LDA run on Bi4InGaSb2Te12 (Pm) (remark: doubtful: the cell and its end members may not have kept one structure) finished: energy of mixing from Bi2InSbTe6 and Bi2GaSbTe6 in the Cm structure = 6.573 meV/atom